Simulation summary

DFT (PBEsol) predicts that the (11-20) surface of Ca4Sb2Se [P-6m2] (5.0 Å film) has a calculated smallest direct gap of 0.788 eV.
DFT (PBEsol) predicts that the (11-20) surface of Au2In3Sn [R3m] (7.0 Å film) has a work function of 4.30 eV.
RPBE predicts that tetragonal Li$_2$Sn$_5$ [P4/mbm] (remark: doubtful) has a density of states within about 0.4 eV of the Fermi level of 0.344 states/eV per atom.
RPBE gives a neutral vacancy on the zinc sublattice in orthorhombic Mg$_2$ZnO$_3$ [Immm] (under +1.5% of biaxial strain in the (001) plane ({110} on the underlying cubic axes), 30-atom cell, from the pure elements) (remark: doubtful: it includes the strain energy of another functional's geometry) a formation energy of 4.30 eV.
HSE06@PBE predicts that the (001) surface of Na2S [Pnma] (4.2 Å film) has a calculated band gap of 2.47 eV.
DFT (PBE) predicts that TiPtSi [F-43m] has a volume of 17.1 Å³/atom.
PET-OMat-S (machine-learned potential) predicts that a neutral vacancy on the silver sublattice (site 1 of 2) in orthorhombic Ag$_3$Sb [Pmmn] (32-atom cell, Ag-rich) has a formation energy of 0.09 eV.
DFT (PBEsol) predicts that LiCo3Fe3Si2Ge2 [R3m] has a magnetic moment of 0.51 μB/atom.
SCAN predicts that the (11$\bar{2}$0) facet of rhombohedral ordered Ga$_{0.75}$Al$_{0.25}$P$_{0.75}$As$_{0.25}$ [R3m] (9.7 Å film) has an ionization potential of 5.52 eV.
DFT (PBE) predicts that the (110) surface of CoNiSnSi [P4mm] (6.8 Å film) has a density of states within about 0.2 eV of the Fermi level of 0.769 states/eV per atom.
PW91 predicts that bismuth at the tungsten position in trigonal ordered W$_{0.5}$Mo$_{0.5}$S$_{1.5}$Se$_{0.5}$ [P3m1] (1 in 4) (remark: doubtful: it includes the strain energy of another functional's geometry) has a substitution energy of 5.64 eV.
r2SCAN+rVV10 gives neutral lanthanum on the nickel site in rhombohedral La$_2$NiZnO$_6$ [R$\bar{3}$] (40-atom cell) a net spin moment of the cell of 1 μB and a largest spin moment on one atom of 0.086 μB.
DFT (PBE) predicts that cubic CoIr$_3$ [Pm$\bar{3}$m] (remark: doubtful: it includes the strain energy of another functional's geometry) has an energy of mixing from Ir and Co in the Fm-3m structure of 60.89 meV/atom.
HSE06@PBE gives the (010) facet of orthorhombic Ga$_3$P$_2$As [Imm2] (5.8 Å film) an ionization potential of 5.49 eV.
PET-OMAD-S (machine-learned potential) predicts that antimony at the tin position (site 1 of 3) in orthorhombic ordered Sn$_{0.3125}$Ge$_{0.6875}$ [Pmm2] (1 in 10) has a substitution energy of 0.41 eV.
PET-OMat-S (machine-learned potential) gives cubic NiAs$_2$ a formation energy of -0.24 eV/atom.
DFT-LDA gives monoclinic ordered MoS$_{1.5}$Se$_{0.5}$ [Pm] a volume of 17.5 Å³/atom.
DFT (PBEsol) gives iodine at the tellurium position in orthorhombic MnTe [Cmcm] (1 in 16) a lattice constant a of 3.944 Å, a lattice constant b of 7.357 Å, a lattice constant c of 5.959 Å, a mean distance from the doped site to its 6 nearest neighbours of 2.926 Å and a change in volume per atom of 1.925 %.
DFT (PBEsol) gives the (100) facet of orthorhombic ordered ZnS$_{0.4}$Se$_{0.4}$Te$_{0.2}$ [Imm2] (6.0 Å film) a mean distance to the nearest neighbour of 2.354 Å, a distance between the film's outermost nuclei of 4.677 Å and a shortest distance between two atoms of 2.283 Å.
DFT (PBEsol) gives the (100) facet of monoclinic ordered TiSi$_{0.5}$Ge$_{0.5}$ [C2/m] (8.7 Å film) a surface energy of 1.25 J/m2.
vdW-DF-cx predicts that arsenic at the nitrogen position (next to 1 Al, 1 Ga and 2 In) in monoclinic InGa$_2$Al$_3$N$_6$ [Pm] (1 in 12) has a calculated gap between filled and empty levels of 0.030 eV.
DFT (PBE) gives tetragonal LaSn$_2$Pb [P4/mmm] (remark: doubtful: the average over energy may be far from the value at the Fermi level itself, and can even change the other way) a density of states within about 0.4 eV of the Fermi level of 0.604 states/eV per atom.
HSE06 hybrid DFT predicts that bismuth at the tin position in trigonal SrGaSnH [P3m1] (1 in 9) has a calculated widest gap near the Fermi level of 0.227 eV, a calculated gap between filled and empty levels of 0.000 eV and a largest spin moment on one atom of 0.070 μB.
SCAN gives a (0001) slab of Rb$_3$Bi (about 12 Å thick, with Cs for the outermost Rb) an electron affinity of 1.65 eV.